## diffusion of the Cu self-interstitial along the (112)[1-10] symmetric tilt grain boundary in θ-CuAl2
RPBE results
remark: not checked against measurements
segregation energy relative to the same defect in bulk CuAl$_{2}$ (negative = favourable): -1.07 eV

## diffusion of the Cu self-interstitial along the coincidence interface of Al-terminated θ-CuAl2(001) with O-terminated α-quartz SiO2(0001), matched at 3:5 surface cells, rotated by 15°, SiO2 strained by 3.5% and -0.4%
r2SCAN results
remark: this method missed its lab check; an idealized interface
segregation energy relative to the same defect in bulk CuAl$_{2}$ (negative = favourable): -1.16 eV

## diffusion of the Al vacancy along the metastable form of the coincidence interface of Al-terminated θ-CuAl2(001) with Ta-terminated WC-type TaN(0001), 3:15 surface unit cells, twist angle 15°, in-plane strain in TaN of 0.1% and -3.7%
RPBE results
remark: the same calculation in r2SCAN missed its lab check; an idealized interface; may depend on the cell's width; the clean interface may be only metastable
segregation energy relative to the same defect in bulk CuAl$_{2}$ (negative = favourable): -0.97 eV